Computed values

formula; space group; case; method; remark; extrinsic diffusion activation energy (fixed vacancy concentration) [eV]
NbN; P-6m2; Al migration by the vacancy mechanism, on Nb's site, paired with a vacancy of Nb; optB86b-vdW on r2SCAN geometries; the same calculation in r2SCAN missed its lab check; 2.26
HfN; Fm-3m; Ru migration by the vacancy mechanism, on N's site, paired with a vacancy of N; optB86b-vdW on r2SCAN geometries; the same calculation in r2SCAN missed its lab check; 3.10
CNTi2; I41/amd, no. 141; ruthenium diffusing by the vacancy mechanism, ordered compound, not a random alloy, X_Ti–V_Ti pair (X = migrating atom); r²SCAN; this method missed its lab check; 3.83
AlN2Ti; I41/amd, no. 141; copper diffusing by the vacancy mechanism, ordered compound, not a random alloy, X_N–V_N pair (X = migrating atom); r²SCAN; this method missed its lab check; 2.69
AlNTi2; P63/mmc, no. 194; molybdenum diffusing by the vacancy mechanism, occupying the Al lattice site, associated with a missing Al atom; RPBE on r2SCAN geometries; the same calculation in r2SCAN missed its lab check; 0.86
titanium monocarbide; Fm-3m, no. 225; copper diffusing by the vacancy mechanism, occupying the C lattice site, associated with a missing C atom; RPBE on r2SCAN geometries; the same calculation in r2SCAN missed its lab check; 2.38
tantalum mononitride; P-6m2, no. 187; copper diffusing by the vacancy mechanism, occupying the Ta lattice site, associated with a missing Ta atom; optB86b-vdW on r2SCAN geometries; the same calculation in r2SCAN missed its lab check; 2.46
tantalum monocarbide; Fm-3m, no. 225; copper diffusing by the vacancy mechanism, occupying the C lattice site, associated with a missing C atom; RPBE on r2SCAN geometries; the same calculation in r2SCAN missed its lab check; 2.57